| Formula | Symmetry | Case | Method | Remark | Result |
|---|---|---|---|---|---|
| dried amorphous SiO2, with strained, exposed Si and 1.4 free OH per nm² | - | C atom (in C4F6; bonded to 2 F and C, and to O of the surface) of reacted hexafluorobutadiene (inserted into a surface Si-O bond), coverage 0.69 per nm² | r2SCAN on r2SCAN+rVV10 geometries | one small patch, and a learned potential made the glass; the surface is metastable, as it has a lower form; other products may be lower | Bader effective charge of carbon in the ground state 1.84 e; Bader charge of C with the core hole (hole charge included) 0.80 e; number of electrons gained by the adsorbate on core-hole formation from Bader analysis, which overestimates the charge transfer 0.71 |
| AlTiN2 | I4_1/amd | V_{N}^{0}, N chemical potential set to that of the pure element | PBEsol on rescaled r2SCAN geometries | not checked against measurements | formation enthalpy 3.82 eV |
| wurtzite ZnO with Na on 8.33% of the cation sites and Al on 8.33% of the cation sites | - | stress-free, one quasi-random Zn40Na4Al4O48 cell | LDA | the same calculation in r2SCAN+rVV10 missed its lab check | ε_∞ perpendicular to c 4.59; extraordinary component of the high-frequency dielectric tensor, E ∥ c 4.62 |
| Cu4BaAs2 | R-3m | DFT-r2SCAN optimised crystal structure | r2SCAN | - | ballistic conductance per unit area across the (0001) plane 0.183 ×10¹⁵ S/m²; ballistic conductance per unit area across the (10-10) plane 0.244 ×10¹⁵ S/m²; ballistic conductance per unit area across the (11-20) plane 0.241 ×10¹⁵ S/m²; ballistic conductance per unit area across the (10-11) plane 0.245 ×10¹⁵ S/m² |
| beta-Ga2O3 | C2/m | P on O's site, charge -1, on the O site with 3 Ga at 1.84 to 1.94 Å | r2SCAN | such values missed their lab check | mean O 1s BE shift vs. defect-free bulk in the initial-state approximation (2 atoms 2.8 Å from the defect centre, lower-valued of 2 groups at this distance) -0.77 eV; mean O 1s BE shift vs. defect-free bulk in the initial-state approximation (2 atoms 2.8 Å from the defect centre, higher-valued of 2 groups at this distance) -0.57 eV; O 1s initial-state CLS (binding-energy scale, perfect-crystal reference) of one atom at a distance of 2.9 Å from the defect centre -0.65 eV; initial-state chemical shift of the O 1s binding energy with respect to the defect-free host, averaged over 3 atoms located 3.2 Å from the center of the defect -0.41 eV; O 1s initial-state CLS (binding-energy scale, perfect-crystal reference) of one atom at a distance of 3.3 Å from the defect centre -0.28 eV; O 1s initial-state CLS (binding-energy scale, perfect-crystal reference) of one atom at a distance of 3.4 Å from the defect centre -0.55 eV |
| amorphous InGaZnO4 with a low mass density of 4.75 g cm⁻³ | - | O atom (bonded to 2 In and 1 Ga at 1.86 to 2.21 Å), non-defective cell, melt-quench realization 8 | HSE06 on r2SCAN geometries | such values missed their lab check; a learned potential made the glass | ¹⁷O QCC (C_Q) 5.29 MHz |
| CH3C(C)C(CH2)CH2* → CH3C(C)C(CH)CH2* + H* on Ru(10-15) | - | - | optB88-vdW//rev-vdW-DF2 | not checked against measurements | reaction energy with each species adsorbed separately 0.42 eV |
| (0001)-oriented α-Al2O3 with a hydroxylated surface (15.3 bridging OH sites/nm²) | - | band of the Al-O stretch of OH bonded to two Al (the lower in wavenumber of 2 such; 2 modes per cell) at the reacting site after the step O-H* + MoOCl4 → O-MoOCl3* + HCl, supercell cross-section 1.4 nm² | rev-vdW-DF2 | such values missed their lab check in r2SCAN+rVV10; the product may have lower forms; less sure, as it couples to atoms that were held | intensity-weighted band center in the harmonic approximation 661 cm⁻¹ |
| gaseous Zr(SiH3)Cl3 | - | name: trichloro(silyl)zirconium | ωB97M-V//ωB97X-D3(BJ) | not checked against measurements | VIE 9.66 eV; adiabatic ionization energy 8.95 eV; EA (vertical) 1.42 eV; EA_ad 1.89 eV; anion vertical detachment energy 2.27 eV |
| [Au(OH)4]− in water | - | SP-4 geometry, singlet spin state | ωB97M-V/SMD//B3LYP-D4 with no outer waters | - | bond order between gold and coordinated OH⁻ from Wiberg analysis 0.44 |
| amorphous silicon nitride with excess silicon and 13 at.% incorporated H (SiN:H, simulated as Si52N56H16) | - | reaction Si-N + H2O → Si-OH + H-N of one molecule with one Si-N bond, averaged over 3 representative bonds | r2SCAN on r2SCAN+rVV10 geometries | barely checked against measurements; the glass is a bond-switching model; probably about 0.2 eV too low, to judge by coupled cluster on molecules; many such bonds gave no path; at some sites the attacked bond doesn't fully break; at some sites it includes the molecule's move from another atom, where it may react more easily | reaction barrier measured from the molecule's most stable state beside the bond 1.90 eV |
| chlorine-terminated Ge(111) surface | - | reaction GeH4(g) + Cl* → H* + GeH3Cl(g) (exchange with a surface group; the two bonds swap partners) at a surface Ge atom, periodic surface cell, 1.25 nm² | r2SCAN+rVV10 | not checked against measurements | binding energy before reaction (negative if bound) -0.14 eV; net reaction energy including product desorption, from separated reactants to separated products 0.01 eV; reaction energy to the adsorbed product state, referenced to the separated reactants, before desorption -0.24 eV; desorption energy of the gaseous product 0.25 eV |
| polar orthorhombic (Pca21) ZrO2 with Sr on 3.12% of the cation sites and compensating vacancies on 1.56% of the O sites | - | (001) film at -2% biaxial strain, one quasi-random Zr31SrO63 cell, single domain, axis 1 the long one and 3 along the polarization as counted from fluorite | r2SCAN | not checked against measurements; functionals disagree widely | e33 -0.78 C/m2 |
| aqueous reaction of water with the SiGe model cluster SiH2F-GeH3 that breaks the Si–Ge bond | - | 3 additional explicit water molecules, pure water, associative mechanism | LC-ωPBE-D3(BJ)/SMD//B3LYP-D4 | this method missed its lab check; in ωB97M-V/SMD it lies below a neighboring minimum, so is no barrier from that side | G(TS1) − ΣG(isolated reactants) at 25 °C (Si–O bond formation and 2 H transfers) 62.4 kJ/mol |
| Si_Al in an amorphous-Al2O3 stack between W(110) electrodes carrying 6.2×10¹⁴ additional O per cm² | - | interface 1, a-Al2O3 side, 3.1 Å from the electrode's surface plane, site bonded to 4 O, 8.8×10¹³ /cm² | PBEsol | one site in one model; only its sign was checked against measurements | Δφ_bn (positive if EWF rises) -0.18 eV |
| gas-phase dissociative ionization e⁻ + IrCp(CO) → IrCp + CO⁺ + 2 e⁻ | - | - | PBE0-D3(BJ)//ωB97X-D3(BJ) | not checked against measurements; a ground state's spin is unsure | minimum energy thermochemically required for the reaction at 0 K 17.09 eV |
| MoSi2 | I4/mmm | random vacancies on the Si sublattice, 12.2 defects per 100 lattice sites, i.e. 18% of the Si sublattice | PBEsol | the lattice partly rebuilt itself on relaxing; a cell changed shape, which a film might not allow; not fully relaxed | typical nearest-neighbour Mo–Mo separation 3.04 Å; typical nearest-neighbor distance from Mo to Si 2.51 Å; typical nearest-neighbour Si–Si separation 2.52 Å |
| CH3CH2C/C49-TiSi2(021) (Si-terminated, a < c < b) | - | - | rev-vdW-DF2 | - | d(C_ads–Si_surf), shortest 1.85 Å; d(C_ads–Ti_surf), shortest 2.40 Å; longest carbon-carbon bond length in the adsorbate 1.56 Å; maximum C-H bond length within the adsorbate 1.11 Å |
| HCl adsorbed on Mo(110) precovered with 5.3 Cl per nm² | - | 1.12 nm² cell | optB88-vdW//rev-vdW-DF2 | the same calculation in rev-vdW-DF2 missed its lab check on clean surfaces; an adsorbed state may be short-lived | E_ads (negative if bound) -0.31 eV; adsorption energy relative to that on the clean surface (positive = destabilized) 0.06 eV |
| zinc-blende SiGe | F-43m | (C_{Si}–V_{Si}) defect complex, an ordered alloy, charge -1, spin 1/2, about Cs symmetry, nucleus: Si with 4 Ge at 2.40 to 2.41 Å, 2.41 Å from the atom with the most spin, mean of 2 alike | HSE06 | the ground state is unsure; may be spin-contaminated; the isotropic part lacks core polarization | Fermi-contact hyperfine coupling a for silicon-29 -21.1 MHz; ²⁹Si dipolar hyperfine coupling T (A∥ = a_iso + 2T) -5.97 MHz |
| As on Ga's site near the interface of Al2O3 on As-terminated In0.5Ga0.5As(001) | - | 2.2 Å into the In0.5Ga0.5As from interface 2, the lower As-terminated (001) face of In0.5Ga0.5As against Al2O3, at a site bonded to 4 As | TASK | one site in one model; shallow levels aren't counted; includes a wider rearrangement of the stack | thermodynamically stable charge state for E_F at the In0.5Ga0.5As valence band maximum 2 e; q (E_F at In0.5Ga0.5As CBM) 0.00 e |
| amorphous MoO3 with 4.1 OH per nm² (a model of molybdenum's native oxide) | - | tetrakis(dimethylamido)hafnium adsorbed, 1.46 nm² cell, gas at 10 Pa | transition-state theory on rev-vdW-DF2//r2SCAN+rVV10 | not checked against measurements; an electron probably moves on adsorption; one patch of a glass that a learned potential made | lg θ_eq for molecular adsorption at 250 °C, with no reactions considered -0.3 |
| P21/c ZrO2 with 6.25% of the cations replaced by Sm, charge-balanced by O vacancies at 1.56% site concentration | - | fully relaxed, single Zr30Sm2O63 SQS | r2SCAN+rVV10 | - | effective coordination of Sm atoms 6.8; mean bond distance of Sm to its bonded neighbours 2.318 Å; effective coordination of Zr atoms 6.6; mean bond distance of Zr to its bonded neighbours 2.139 Å; effective coordination of O atoms 3.4; mean bond distance of O to its bonded neighbours 2.147 Å |
| SiN* dissociation to N* and Si* on the Al-terminated Al3Ta(110) surface | - | - | harmonic transition-state theory on rev-vdW-DF2 | this method missed its lab check on barriers; a lower minimum than the products' lies just after the saddle | lg(k_rev/s⁻¹) at 300 °C, site-normalised, unit coverages 12.6 |